When As(P) in AlPO4 (aluminium orthophosphate) (space group Cmcm, no. 63) (sublattice concentration 1/8) is calculated with DFT (LDA), the calculated max. energy gap near EF is 4.607 eV and the calculated energy separation between the highest filled and lowest empty states is 4.607 eV. Experiment gives undoped AlPO4 (phase not stated) an optical gap of 8.1 eV. When SrLi2AsH (space group Cmcm, no. 63) is calculated with DFT (r2SCAN), the calculated max. energy gap near EF is 1.636 eV and the calculated energy separation between the highest filled and lowest empty states is 1.636 eV. We ran DFT (r2SCAN) on Nb substituting for Si in akimotoite (MgSiO3) (space group R-3) (1 in 8) and found that its calculated max. energy gap near EF is 3.762 eV and its calculated energy separation between the highest filled and lowest empty states is 1.014 eV. Experimentally, undoped MgSiO3 (enstatite, Pbca) has a band gap of 8.8 eV (300 K, normal-incidence specular reflectance). We ran hybrid DFT (HSE06) on S(i)^{0} in ordered W0.75Mo0.25S1.5Se0.5 (space group P-6m2, no. 187) (36-atom simulation cell) and found that its calculated max. energy gap near EF is 0.340 eV and its calculated energy separation between the highest filled and lowest empty states is 0.340 eV.